Simulation summary

LDA gives a parallel bilayer of GaS on H-MoTe2 in AbA AbbA stacking (stacking sequence read from the bottom up, capital letters denote anions, lattice-matched by strain) (remark: not checked against measurements) an energy relative to AbA BccB stacking of 70.47 meV per unit cell, a vertical distance between the nearest atomic planes of adjacent layers of 3.941 Å and an out-of-plane potential difference (top minus bottom, in vacuum) of -1.1 mV. rev-vdW-DF2 predicts that a bilayer of GaSe-type Ga2SSe (Se-Ga-Ga-S from the bottom) on H-MoTe2 in AbA CaaC stacking (stacking sequence read from the bottom up, capital letters denote anions, lattice-matched by strain) (remark: not checked against measurements; sensitive to the choice of valence shells) has an energy relative to AbA BccB stacking of 8.93 meV per unit cell and a vertical distance between the nearest atomic planes of adjacent layers of 3.385 Å.